## ordered Mg₀.₇₅Hg₀.₂₅Se (space group Pmm2)
r2SCAN results
formation energy: -1.16 eV per atom

## SnHf₂S₄Te₂ (space group P3m1), -2.4% (0001) biaxial strain
HSE06+D3(BJ) results
density of states within about 0.2 eV of the Fermi level: 0.167 states/eV per atom

## HfMg₄GeO₈ (space group C2/m)
r2SCAN results
remark: doubtful
hole mass (harmonic mean over directions): 7.280 m_e

## SnCdCu₂SeTe₃ (space group Cm)
MACE-MPA-0 (machine-learned potential) results
remark: without LO-TO splitting
highest zone-center phonon: 186 cm⁻¹

## AlCoTi (space group P6̄2m)
r2SCAN results
volume: 13.6 Å³ per atom

## Sc3TeS2 (space group P-3m1), -2.25% biaxial strain in the (0001) plane
r²SCAN+D3(BJ) results
strain normal to the (0001) plane: 1.616 %

## SnCa₃O₅ (space group I4/mcm)
r2SCAN results
volume: 14.0 Å³ per atom

## NaAuS2 (space group C2/m)
HSE06 results
calculated smallest direct gap: 2.121 eV

## Hf3ZrSb2As2 (space group P-3m1), P-3m1 order with 20% unlike pairs
optPBE-vdW results
remark: doubtful: it includes the strain energy of another functional's geometry
formation energy: -0.81 eV per atom

## ordered Mg₀.₅Cd₀.₅Se (space group P6̄m2)
PBEsol results
volume: 25.8 Å³ per atom

## Ga₄BP₅ (space group R3m), under an applied pressure of 9 GPa
PBEsol results
volume: 16.9 Å³ per atom

## C₂N₂S₂Se (space group Pnma)
r²SCAN+D3(BJ) results
longest distance from C to its first shell of neighbours: 1.163 Å